DFT results

MgTi$_{2}$CrIr$_{2}$Al$_{2}$ (space group P$\bar{4}$m2) by PBEsol+DMFT -> largest local d moment surviving at long times in the paramagnet 1.575 Bohr magnetons, maximum instantaneous local moment of a d shell 2.390 Bohr magnetons
RhPtNi$_{2}$ (space group I$\bar{4}$m2), (100)-oriented surface, 5.5-Å-thick slab by PBEsol+DMFT -> largest local d moment surviving at long times in the paramagnet 0.549 Bohr magnetons, maximum instantaneous local moment of a d shell 1.290 Bohr magnetons, effective mass enhancement 2.050
TaCo$_{2}$ (space group Fd$\bar{3}$m), scandium dopant on a tantalum site (ScTa), 1 out of 8 by PBEsol+DMFT -> largest local d moment surviving at long times in the paramagnet 0.243 Bohr magnetons, maximum instantaneous local moment of a d shell 1.476 Bohr magnetons
CuInCrS$_{4}$ (space group Imma) by PBEsol+DMFT -> largest local d moment surviving at long times in the paramagnet 3.052 Bohr magnetons, maximum instantaneous local moment of a d shell 3.297 Bohr magnetons